r2SCAN gives Sr₂Pd₂In₃ [C2/m, #12] an electrons per atom (filled shells, Pd 4d) of 9.4, a band centre from the Fermi level (filled shells, Pd 4d) of -3.06 eV, an electrons per atom (filled shells, In 5s) of 1.3, a band centre from the Fermi level (filled shells, In 5s) of -5.59 eV, an electrons per atom (filled shells, In 5p) of 2.4 and a band centre from the Fermi level (filled shells, In 5p) of -2.42 eV.

r2SCAN gives CsWAsO₆ [Ima2, #46] an electrons per atom (filled shells, Cs 5p) of 6.0, a band centre from the valence band top (filled shells, Cs 5p) of -5.93 eV, an electrons per atom (filled shells, W 5d) of 3.1, a band centre from the valence band top (filled shells, W 5d) of -4.57 eV, an electrons per atom (filled shells, As 4s) of 0.6 and a band centre from the valence band top (filled shells, As 4s) of -9.88 eV.

r²SCAN+rVV10 predicts that TlPHSe₃ [C2/m, #12] has an electrons per atom (filled shells, Se 4p) of 4.4 and a band centre from the valence band top (filled shells, Se 4p) of -2.52 eV.

r2SCAN gives weberite-type Pr₃NbO₇ an electrons per atom (filled shells, Pr 5d) of 1.2, a band centre from the valence band top (filled shells, Pr 5d) of -2.27 eV, an electrons per atom (filled shells, Nb 4d) of 2.5, a band centre from the valence band top (filled shells, Nb 4d) of -3.67 eV, an electrons per atom (filled shells, O 2p) of 4.9 and a band centre from the valence band top (filled shells, O 2p) of -1.84 eV.

r²SCAN+U gives GeV₂O₆ [P1̄, #2] an electrons per atom (filled shells, Ge 4s) of 0.6, a band centre from the valence band top (filled shells, Ge 4s) of -9.16 eV, an electrons per atom (filled shells, Ge 4p) of 0.9, a band centre from the valence band top (filled shells, Ge 4p) of -6.17 eV, an electrons per atom (filled shells, V 3d) of 2.9 and a band centre from the valence band top (filled shells, V 3d) of -3.75 eV.

r2SCAN gives La₄CoIr [Cmmm, #65] an electrons per atom (filled shells, La 5d) of 2.1, a band centre from the Fermi level (filled shells, La 5d) of -1.85 eV, an electrons per atom (filled shells, La 4f) of 0.2, a band centre from the Fermi level (filled shells, La 4f) of -1.85 eV, an electrons per atom (filled shells, Co 3d) of 8.0 and a band centre from the Fermi level (filled shells, Co 3d) of -1.62 eV.

r2SCAN gives RhPt₃B₂ [C2/m, #12] an electrons per atom (filled shells, Rh 4d) of 8.2, a band centre from the Fermi level (filled shells, Rh 4d) of -3.15 eV, an electrons per atom (filled shells, Pt 5d) of 8.9, a band centre from the Fermi level (filled shells, Pt 5d) of -3.98 eV, an electrons per atom (filled shells, B 2p) of 2.4 and a band centre from the Fermi level (filled shells, B 2p) of -5.52 eV.

r2SCAN gives Ag3Au2Zn4 [C2/m] an electrons per atom (filled shells, Ag 4d) of 9.9, a band centre from the Fermi level (filled shells, Ag 4d) of -5.23 eV, an electrons per atom (filled shells, Au 5d) of 9.8, a band centre from the Fermi level (filled shells, Au 5d) of -5.04 eV, an electrons per atom (filled shells, Zn 3d) of 10 and a band centre from the Fermi level (filled shells, Zn 3d) of -7.82 eV.

r²SCAN+rVV10 predicts that C3H3BrN2 [P21/c] has an electrons per atom (filled shells, C 2p) of 2.6, a band centre from the valence band top (filled shells, C 2p) of -5.07 eV, an electrons per atom (filled shells, H 1s) of 0.6, a band centre from the valence band top (filled shells, H 1s) of -7.24 eV, an electrons per atom (filled shells, N 2p) of 3.6 and a band centre from the valence band top (filled shells, N 2p) of -4.90 eV.

r2SCAN predicts that BaNiCrS₃ [Cmcm, #63] has an electrons per atom (filled shells, Ba 5p) of 6.0, a band centre from the Fermi level (filled shells, Ba 5p) of -13.63 eV, an electrons per atom (filled shells, Ni 3d) of 8.7, a band centre from the Fermi level (filled shells, Ni 3d) of -2.32 eV, an electrons per atom (filled shells, Cr 3d) of 4.7 and a band centre from the Fermi level (filled shells, Cr 3d) of -2.90 eV.

r2SCAN predicts that Ti2AuSi2 [P4/mbm] has an electrons per atom (filled shells, Ti 3d) of 3.1, a band centre from the Fermi level (filled shells, Ti 3d) of -2.13 eV, an electrons per atom (filled shells, Au 5d) of 9.5, a band centre from the Fermi level (filled shells, Au 5d) of -6.13 eV, an electrons per atom (filled shells, Si 3p) of 3.1 and a band centre from the Fermi level (filled shells, Si 3p) of -4.44 eV.

r²SCAN+U predicts that Sr3Cr2ZrO9 [C2] has an electrons per atom (filled shells, Cr 3d) of 3.9, a band centre from the valence band top (filled shells, Cr 3d) of -3.27 eV, an electrons per atom (filled shells, Zr 4d) of 1.9, a band centre from the valence band top (filled shells, Zr 4d) of -3.72 eV, an electrons per atom (filled shells, O 2p) of 5.0 and a band centre from the valence band top (filled shells, O 2p) of -2.75 eV.

r2SCAN gives CaZnIn4 [Cmcm] an electrons per atom (filled shells, Zn 3d) of 10, a band centre from the Fermi level (filled shells, Zn 3d) of -8.04 eV, an electrons per atom (filled shells, In 5s) of 1.3, a band centre from the Fermi level (filled shells, In 5s) of -5.35 eV, an electrons per atom (filled shells, In 5p) of 2.3 and a band centre from the Fermi level (filled shells, In 5p) of -3.29 eV.

r²SCAN+rVV10 predicts that C₅H₄O₂ [Pna2₁, #33] has an electrons per atom (filled shells, C 2p) of 2.7, a band centre from the valence band top (filled shells, C 2p) of -5.07 eV, an electrons per atom (filled shells, H 1s) of 0.7, a band centre from the valence band top (filled shells, H 1s) of -5.91 eV, an electrons per atom (filled shells, O 2p) of 4.5 and a band centre from the valence band top (filled shells, O 2p) of -4.02 eV.

r2SCAN gives Ni₆Cu₂Ga [P4₂/mnm, #136] an electrons per atom (filled shells, Ga 4p) of 2.7 and a band centre from the Fermi level (filled shells, Ga 4p) of -4.36 eV.

r²SCAN+rVV10 predicts that CaP15 [P-1] has an electrons per atom (filled shells, P 3p) of 3.4 and a band centre from the Fermi level (filled shells, P 3p) of -5.29 eV.

r²SCAN+rVV10 predicts that Cs3Rb2Cl3F2 [I4/mmm] has an electrons per atom (filled shells, Cs 5p) of 6.0, a band centre from the valence band top (filled shells, Cs 5p) of -6.00 eV, an electrons per atom (filled shells, Rb 4p) of 6.0, a band centre from the valence band top (filled shells, Rb 4p) of -8.08 eV, an electrons per atom (filled shells, Cl 3p) of 5.8 and a band centre from the valence band top (filled shells, Cl 3p) of -0.32 eV.

r2SCAN gives Sc₅Co₂Ag [I4/mcm, #140] an electrons per atom (filled shells, Sc 3d) of 1.9, a band centre from the Fermi level (filled shells, Sc 3d) of -1.56 eV, an electrons per atom (filled shells, Co 3d) of 8.0, a band centre from the Fermi level (filled shells, Co 3d) of -1.75 eV, an electrons per atom (filled shells, Ag 4d) of 9.7 and a band centre from the Fermi level (filled shells, Ag 4d) of -5.44 eV.

r2SCAN predicts that SrIr3Ge2 [P6/mmm] has an electrons per atom (filled shells, Ir 5d) of 8.2, a band centre from the Fermi level (filled shells, Ir 5d) of -2.76 eV, an electrons per atom (filled shells, Ge 4s) of 1.4, a band centre from the Fermi level (filled shells, Ge 4s) of -9.87 eV, an electrons per atom (filled shells, Ge 4p) of 2.9 and a band centre from the Fermi level (filled shells, Ge 4p) of -4.43 eV.

r2SCAN gives Ba₂Mg₄Zn₃Al [P4̄m2, #115] an electrons per atom (filled shells, Ba 5p) of 6.0, a band centre from the Fermi level (filled shells, Ba 5p) of -13.77 eV, an electrons per atom (filled shells, Zn 3d) of 10, a band centre from the Fermi level (filled shells, Zn 3d) of -7.26 eV, an electrons per atom (filled shells, Al 3p) of 3.5 and a band centre from the Fermi level (filled shells, Al 3p) of -1.52 eV.

r²SCAN+rVV10 predicts that Tl₂ZrI₄Br₂ [C2/m, #12] has an electrons per atom (filled shells, Br 4p) of 5.3 and a band centre from the valence band top (filled shells, Br 4p) of -2.07 eV.

r2SCAN predicts that Ba2Mg4SnGe3 [P-4m2] has an electrons per atom (filled shells, Ge 4s) of 1.7, a band centre from the Fermi level (filled shells, Ge 4s) of -8.04 eV, an electrons per atom (filled shells, Ge 4p) of 4.1 and a band centre from the Fermi level (filled shells, Ge 4p) of -1.82 eV.

r²SCAN+U predicts that FrCoTaO₂F₄ [C2, #5] has an electrons per atom (filled shells, Co 3d) of 7.1, a band centre from the valence band top (filled shells, Co 3d) of -2.19 eV, an electrons per atom (filled shells, Ta 5d) of 2.3, a band centre from the valence band top (filled shells, Ta 5d) of -4.61 eV, an electrons per atom (filled shells, O 2p) of 4.9 and a band centre from the valence band top (filled shells, O 2p) of -2.77 eV.

r2SCAN predicts that Mg₄Ir₂InSn [P6̄m2, #187] has an electrons per atom (filled shells, Ir 5d) of 8.5, a band centre from the Fermi level (filled shells, Ir 5d) of -2.42 eV, an electrons per atom (filled shells, In 5s) of 1.4, a band centre from the Fermi level (filled shells, In 5s) of -6.03 eV, an electrons per atom (filled shells, In 5p) of 2.8 and a band centre from the Fermi level (filled shells, In 5p) of -2.99 eV.

r2SCAN predicts that Ag₅ScF₈ [C2, #5] has an electrons per atom (filled shells, Ag 4d) of 9.9, a band centre from the valence band top (filled shells, Ag 4d) of -1.09 eV, an electrons per atom (filled shells, Sc 3d) of 1.0, a band centre from the valence band top (filled shells, Sc 3d) of -4.82 eV, an electrons per atom (filled shells, F 2p) of 5.7 and a band centre from the valence band top (filled shells, F 2p) of -4.02 eV.

r2SCAN predicts that Zr2W4Zn3C3 [C2/c] has an electrons per atom (filled shells, C 2p) of 3.2 and a band centre from the Fermi level (filled shells, C 2p) of -5.53 eV.

r²SCAN+U predicts that NdCu₃Ru₄O₁₂ [Im3̄, #204] has an electrons per atom (filled shells, Nd 5d) of 1.2, a band centre from the Fermi level (filled shells, Nd 5d) of -4.97 eV, an electrons per atom (filled shells, Cu 3d) of 9.3, a band centre from the Fermi level (filled shells, Cu 3d) of -4.06 eV, an electrons per atom (filled shells, Ru 4d) of 6.0 and a band centre from the Fermi level (filled shells, Ru 4d) of -3.65 eV.

r²SCAN+rVV10 gives YIn₂GeTe₄ [P2/m, #10] an electrons per atom (filled shells, Ge 4p) of 2.1, an electrons per atom (filled shells, Te 5s) of 1.7, a band centre from the Fermi level (filled shells, Te 5s) of -11.33 eV, an electrons per atom (filled shells, Te 5p) of 4.4 and a band centre from the Fermi level (filled shells, Te 5p) of -2.81 eV.

r2SCAN predicts that LaYRh2Ge4 [Immm] has an electrons per atom (filled shells, La 5d) of 2.0, a band centre from the Fermi level (filled shells, La 5d) of -2.35 eV, an electrons per atom (filled shells, La 4f) of 0.2, a band centre from the Fermi level (filled shells, La 4f) of -1.75 eV, an electrons per atom (filled shells, Y 4d) of 2.2 and a band centre from the Fermi level (filled shells, Y 4d) of -2.82 eV.

r2SCAN gives YMn₄B₄ [P2/c, #13] an electrons per atom (filled shells, Y 4d) of 2.0, a band centre from the Fermi level (filled shells, Y 4d) of -3.11 eV, an electrons per atom (filled shells, Mn 3d) of 5.8, a band centre from the Fermi level (filled shells, Mn 3d) of -2.37 eV, an electrons per atom (filled shells, B 2p) of 2.7 and a band centre from the Fermi level (filled shells, B 2p) of -3.82 eV.

r2SCAN gives YNi₂Sb₂ [P4/nmm, #129] an electrons per atom (filled shells, Sb 5p) of 3.6 and a band centre from the Fermi level (filled shells, Sb 5p) of -4.18 eV.

r²SCAN+rVV10 gives Tl2UO2S2 [C2/m] an electrons per atom (filled shells, U 5f) of 2.7, a band centre from the valence band top (filled shells, U 5f) of -2.56 eV, an electrons per atom (filled shells, O 2p) of 4.3, a band centre from the valence band top (filled shells, O 2p) of -3.99 eV, an electrons per atom (filled shells, S 3p) of 4.5 and a band centre from the valence band top (filled shells, S 3p) of -1.63 eV.